Simulation summary

formula & symmetry & method & G₀W₀ mean hole effective mass m$_{h}$* [m₀] \\
\hline
rhombohedral NaInS$_{2}$ & R-3m, No. 166 & G₀W₀@r²SCAN, with spin-orbit coupling where it matters, averaged at 300 K, over all directions & 0.895 \\
B20 RuGe & P213 & G₀W₀@r²SCAN, with spin-orbit coupling where it matters, averaged at 300 K, over all directions & 2.348 \\
Li8TaNb7O24 & R3 & G₀W₀@r²SCAN, with spin-orbit coupling where it matters, averaged at 300 K, over all directions & 3.49 \\
antiperovskite Ca3BiN & Pm-3m & G₀W₀@r²SCAN, with spin-orbit coupling where it matters, averaged at 300 K, over all directions & 0.19 \\
tetragonal AgMg$_{2}$GaS$_{4}$ & I-42m, No. 121 & G₀W₀@r²SCAN, with spin-orbit coupling where it matters, averaged at 300 K, over all directions & 2.528 \\